DFT results

According to r²SCAN, Bi2In2CuAg (110) [F222, #22] (slab thickness = 7.2 Å) has an average nearest-neighbor distance of 2.759 Å, a slab thickness between the outermost nuclei of 7.338 Å and a shortest interatomic distance of 2.676 Å.

At the r²SCAN level, rock-salt lead(II) telluride (110) [Fm-3m, #225] (slab thickness = 9.1 Å) shows an average nearest-neighbor distance of 3.060 Å, a slab thickness between the outermost nuclei of 7.165 Å and a shortest interatomic distance of 3.053 Å.

According to r²SCAN, W5As4 (110) [I4/m, #87] (slab thickness = 13.6 Å) has an average nearest-neighbor distance of 2.529 Å, a slab thickness between the outermost nuclei of 11.67 Å and a shortest interatomic distance of 2.491 Å.

At the r²SCAN level, the (10-10) surface of HfPdAs [P-62m] (11.5 Å film) shows an average nearest-neighbor distance of 2.591 Å, a slab thickness between the outermost nuclei of 10.08 Å and a shortest interatomic distance of 2.457 Å.

At the r²SCAN level, the (11-20) surface of SnGe4S2Te3 [R3m] (4.1 Å film) shows an average nearest-neighbor distance of 2.576 Å, a slab thickness between the outermost nuclei of 2.066 Å and a shortest interatomic distance of 2.388 Å.

According to r²SCAN+rVV10, a sheet of ZrTl4Se4 [C2/m, #12] (1L) has an average nearest-neighbor distance of 2.831 Å, a thickness excluding van der Waals radii of 5.117 Å, a lattice parameter a of 3.959 Å and a unit cell dimension b of 18.23 Å.

According to GGA-PBEsol, a (010) film of Rh2Sc7Se2 (~14 Å thick, indexed on the ordered crystal's axes, outermost Rh replaced by Ru) has an average nearest-neighbor distance of 2.612 Å, a thickness excluding van der Waals radii of 12.37 Å and a distance from a substituent to the closest unsubstituted atom of the slab of 2.470 Å.

According to GGA-PBEsol, a (110) film of Zn2AuZr (~9 Å thick, outermost Zn replaced by Ag) has an average nearest-neighbor distance of 2.728 Å, a thickness excluding van der Waals radii of 8.253 Å and a distance from a substituent to the closest unsubstituted atom of the slab of 2.895 Å.

According to r²SCAN, Cu3Ag7 (110) [P4mm, #99] (slab thickness = 6.0 Å) has an average nearest-neighbor distance of 2.676 Å, a slab thickness between the outermost nuclei of 4.180 Å and a shortest interatomic distance of 2.381 Å.

At the HSE level, CaLiAs (001) [Pnma, #62] (slab thickness = 11.8 Å) shows an average nearest-neighbor distance of 2.682 Å, a slab thickness between the outermost nuclei of 10.58 Å and a shortest interatomic distance of 2.535 Å.

According to r²SCAN, CaSr8 (001) [I4/mmm, #139] (slab thickness = 8.8 Å) has an average nearest-neighbor distance of 4.160 Å, a slab thickness between the outermost nuclei of 6.063 Å and a shortest interatomic distance of 4.071 Å.

At the GGA-PBEsol level, VTi2N3 (010) [P2_1/m, #11] (slab thickness = 5.9 Å) shows an average nearest-neighbor distance of 1.956 Å, a slab thickness between the outermost nuclei of 4.431 Å and a shortest interatomic distance of 1.891 Å.